First-principles data

cesium indium fluoride (CsInF3) (No. 225) by PBEsol → softest optical mode frequency at q = 0 (negative if unstable) -46.59 cm-1
Cd3In3Bi3SeS2 (No. 8) by PBEsol → softest optical mode frequency at q = 0 (negative if unstable) 26.31 cm-1
Zr2SeS (Imma) by PET-OMat-S (machine-learned potential) → cell volume per atom 19.5 Å³/atom
BeCd2S2Se (I-4m2) by PBEsol (remark: without LO-TO splitting) → highest-frequency Γ mode without LO–TO splitting 501 cm-1
ordered MgSiP0.5Sb0.5As (No. 5), (001)-plane biaxial strain: -1.5% by MACE-MPA-0 (machine-learned potential) → E_strain 3.422 meV per atom, half-trace of the in-plane stress tensor (compression negative) -1.483 GPa
K5CuO2Te (No. 123) by PET-MAD-S 1.6 (machine-learned potential) → elastic stiffness constant C44 6.97 GPa, polycrystalline Poisson's ratio ν (Hill average) 0.311, aggregate compressional wave velocity VP 3.839 km s⁻¹, transverse elastic wave velocity in the polycrystal 2.009 km s⁻¹, Debye temperature (elastic) 219.1 K
HgZn2SeTe2 (No. 44), under uniaxial strain of +0.5% in the [010] direction by PBEsol → E_strain 0.126 meV per atom, uniaxial stress (tension positive) 0.287 GPa
ordered Ge0.25Si0.75 (No. 9), under uniaxial strain of -3% in the [100] direction by PBEsol (remark: doubtful) → EPC constant λ 0.505, electronic mean free path at T = 300 K 4.115 nm
ordered Mg0.2Zn0.8S (No. 160) by B1WC → computed energy gap 3.30 eV
Lu2Zr2O7 pyrochlore by PBEsol → average electron effective mass 0.54 m₀
monoclinic HfMo2O8 (No. 15), +2% biaxial strain parallel to (001), zero out-of-plane strain by PET-OMAD-S (machine-learned potential) → E_strain 7.728 meV per atom, half-trace of the in-plane stress tensor (compression negative) 4.614 GPa
SnPtS4 (P-3m1) by r2SCAN+rVV10 → hole effective mass (harmonic mean over directions) 1.162 m₀